compound  case  theory  remark  result
aqueous-phase ligand substitution step [Hf(OH)₆]²⁻ + H⁺ + Cl⁻ ⇄ [HfCl(OH)₅]²⁻ + H₂O  -  PBE0-D3(BJ)/SMD//B3LYP-D4 with no outer waters and a literature proton hydration energy  not checked against measurements, and ωB97M-V/SMD's mean absolute error on binding constants is 8.1 log units  log K at 25 °C 16.9
aqueous ligand substitution [WO₂(OH)₂(H₂O)₂] + HF → [WO₂F(OH)(H₂O)₂] + H₂O  -  ωB97M-V/SMD//B3LYP-D4 with 12 explicit outer waters  not checked against measurements, and ωB97M-V/SMD's mean absolute error on binding constants is 1.8 log units  log K at 25 °C 3.1; Δ_rG° at 25 °C -17.9 kJ mol⁻¹
the aqueous equilibrium [NbO(OH)3(H2O)2] + C2H4O2 ⇌ [NbO(C2H3O2)(OH)2(H2O)] + 2 H2O  ligand, in any protonation state: acetate  ωB97M-V/C-PCM//B3LYP-D4 with no outer waters  not checked against measurements, and ωB97M-V/SMD's mean absolute error on binding constants is 8.1 log units  log K at 25 °C 3.8
aqueous equilibrium [B(OH)4]⁻ + H3PO4 ⇌ [B(HPO4)(OH)2]⁻ + 2 H2O  ligand, in any protonation state: phosphate  DLPNO-CCSD(T)/CBS//B3LYP-D4 plus ωB97M-V/SMD solvation with no outer waters  not checked against measurements, and ωB97M-V/SMD's mean absolute error on binding constants is 8.1 log units  log K at 25 °C 13.1
binding of neutral C₂H₆O₂ to [WO₂(OH)₂(H₂O)₂] in water yielding [WO₂(C₂H₅O₂)(OH)(H₂O)] and 2 H₂O  ligand, in any protonation state: ethylene glycol  PBE0-D3(BJ)/SMD//B3LYP-D4 with 12 explicit outer waters  not checked against measurements, and ωB97M-V/SMD's mean absolute error on binding constants is 1.8 log units  log K at 25 °C 6.0
reaction [SnCl₂(OH)₂(H₂O)₂] + Cl⁻ + H⁺ ⇌ [SnCl₃(OH)(H₂O)₂] + H₂O in aqueous solution  -  LC-ωPBE-D3(BJ)/SMD//B3LYP-D4 with no outer waters and a literature proton hydration energy  not checked against measurements, and ωB97M-V/SMD's mean absolute error on binding constants is 8.1 log units  log K at 25 °C 11.2
the aqueous equilibrium [MoO3(OH)]⁻ + C3H4O4 ⇌ [MoO2(C3H2O4)(OH)(H2O)]⁻  ligand, in any protonation state: malonate  LC-ωPBE-D3(BJ)/SMD//B3LYP-D4 with no outer waters  not checked against measurements, and ωB97M-V/SMD's mean absolute error on binding constants is 8.1 log units  log K at 25 °C 1.1
the aqueous equilibrium [TaO(OH)3(H2O)2] + CH2O2 ⇌ [Ta(CHO2)(OH)4(H2O)] + H2O  ligand, in any protonation state: formate  ωB97M-V/SMD//B3LYP-D4 with no outer waters  not checked against measurements, and ωB97M-V/SMD's mean absolute error on binding constants is 8.1 log units  log K at 25 °C 4.9; Δ_rG° at 25 °C -28.2 kJ mol⁻¹